First-principles data

NiHI in P63/mmc (on the lattice of VHI) was studied in DFT-PBEsol (remark: doubtful), where its density of states within about 0.2 eV of the Fermi level equals 0.785 states/eV per atom. Within DFT-PBEsol, TiPdNi2Si4 in Pm (+3.6% shear strain between [001] and [010]) is found to have a theoretical band gap of 0.00 eV. Within SevenNet-0 (machine-learned potential), Ti₆TaVC₄ in Cm is found to have a shear modulus (Hill average) of 66.96 GPa and a Young's modulus (Hill average) of 172.3 GPa. Ti₂CuAl in Cmmm (+1.2% [100] uniaxial strain) was studied in DFT (r2SCAN), where its density of states within about 0.2 eV of the Fermi level equals 0.951 states/eV per atom, its mean Fermi velocity equals 3.101 10⁵ m/s, its energy relative to the unstrained cell equals 0.733 meV/atom and its uniaxial stress, positive in tension equals 1.388 GPa. SrAl₂ZrO₆ in R32 was studied in SevenNet-l3i5 (machine-learned potential) (remark: without LO-TO splitting), where its highest zone-center phonon equals 752 cm-1. Sc2GaAlO6 in Cm was studied in DFT-PBEsol (remark: doubtful), where its hole mass (harmonic mean over directions) equals 2.124 m_e. BiVO₄ in P4̄m2 (pressure: 20 GPa) was studied in DFT-PBE, where its density of states at the Fermi level equals 0.811 states/eV per atom. Lu₂RuCoC₂ in Pmmm was studied in DFT-PBE, where its density of states within about 0.2 eV of the Fermi level equals 0.547 states/eV per atom. Within PET-MAD-S 1.6 (machine-learned potential), BaSrTi₂O₆ in Fm3̄m ((111) in-plane biaxial strain of +3%, no out-of-plane cell relaxation) is found to have an energy relative to the unstrained cell of 27.47 meV/atom and a mean in-plane stress, positive in tension of 11.19 GPa. Within PBE0@PBE, a nanosheet of Al₄TeSe₂S (uniaxial strain εyy = +2%, y in-plane and ⊥ shortest lattice vector) (remark: doubtful) is found to have an electron affinity of 3.26 eV. Within PW91, TiWN2 in P-6m2 is found to have a density of states within about 0.2 eV of the Fermi level of 0.467 states/eV per atom and a mean Fermi velocity of 2.450 10⁵ m/s. Within rev-vdW-DF2, SiC in P6̄m2 (biaxial ε∥ = +2.4%, (0001) plane) is found to have a lowest optical phonon at the zone centre (negative if imaginary) of 64.95 cm⁻¹. Within AM05, Zn₄SiS₆ in Cc is found to have a volume of 19.5 Å³/atom. A sheet of TaSe2 (on the lattice of TaS2) was studied in DFT-PBEsol, where its density of states within about 0.2 eV of the Fermi level equals 0.895 states/eV per atom. rock-salt ScN in Fm3̄m (-3.6% strain along the [110] axis, no transverse cell relaxation) was studied in AM05, where its density of states within about 0.2 eV of the Fermi level equals 0.036 states/eV per atom, its energy relative to the unstrained cell equals 20.99 meV/atom and its uniaxial stress, positive in tension equals -17.23 GPa. Within PET-OMat-S (machine-learned potential), Fe3Co2Ni in P4/mmm is found to have a volume of 11.5 Å³/atom.